Computed values

3C-carborundum [F-43m, No. 216], -3.6% biaxial strain in the (001) plane
functional: revTPSS
hole effective mass m_h* harmonically averaged over directions: 0.530 m₀
strain energy E_s: 38.89 meV per atom
mean in-plane stress σ_∥ (positive = tensile): -17.53 GPa
experiment: unstrained SiC (3C, F-43m): hole mass = 0.45 m_e

famatinite-type Ga3InP4 [I-42m, No. 121]
functional: DFT-r2SCAN
hole effective mass m_h* harmonically averaged over directions: 0.220 m₀

rock-salt magnesia, -3.6% biaxial strain in the (111) plane, other dimensions held
functional: DFT-PBEsol
hole effective mass m_h* harmonically averaged over directions: 0.860 m₀
strain energy E_s: 34.08 meV per atom
mean in-plane stress σ_∥ (positive = tensile): -17.46 GPa

Zn2MgSe2Te [P3m1, No. 156]
functional: DFT-PBE
hole effective mass m_h* harmonically averaged over directions: 0.253 m₀